DFT results

With r2SCAN+rVV10, we obtain for perovskite SrHfO₃ with 1 Zn_Hf and 2 Ta_Hf substitutions in 8 formula units (minimum-energy configuration among those examined, no residual stress, sp. gr. P1̄) (remark: not checked against measurements) an O weight at the valence band maximum (VBM) of 0.71, a Zn weight at the valence band maximum (VBM) of 0.24, a Ta character of the CBM of 0.51, a Hf character of the CBM of 0.34 and an O character of the CBM of 0.10.
Calculations on anatase TiO2 with 1 Mg for Ti and 2 Sb for Ti in 16 formula units (lowest arrangement found, stress-free, space group C2) with r2SCAN+rVV10 (remark: not checked against measurements) yield an O weight at the valence band maximum (VBM) of 0.97 and a Ti character of the CBM of 0.97.
With r2SCAN+rVV10, we obtain for a (111) superlattice of rock-salt SrO and BaO (3 and 1 cation planes in turn, stress-free, space group R-3m) (remark: not checked against measurements) an O weight at the valence band maximum (VBM) of 0.92, a Sr weight at the valence band maximum (VBM) of 0.05, a Sr character of the CBM of 0.54, a Ba character of the CBM of 0.38 and an O character of the CBM of 0.08.
With r2SCAN+rVV10, we obtain for Ruddlesden-Popper Sr₄Ti₃O₁₀ with 1 K_Sr + 1 Ta_Ti in a supercell of 2 formula units (lowest-energy configuration found, zero stress, space group C2) (remark: not checked against measurements) an O weight at the valence band maximum (VBM) of 0.98 and a Ti character of the CBM of 0.94.
With r2SCAN+rVV10, we obtain for a (001) superlattice of perovskite BaTiO3 and CaTiO3 (1 and 1 cation planes in turn, stress-free, space group Pmm2) (remark: not checked against measurements) an O weight at the valence band maximum (VBM) of 0.99 and a Ti character of the CBM of 0.96.
Calculations on Zr-substituted BaZrO₃ perovskite (1 Zr replacing Ba, 1 Ba vacancy, 8-f.u. cell) (zero-stress geometry, most favorable configuration found, SG Pmm2) with r2SCAN+rVV10 (remark: not checked against measurements) yield an O weight at the valence band maximum (VBM) of 0.99, a Zr character of the CBM of 0.87 and an O character of the CBM of 0.12.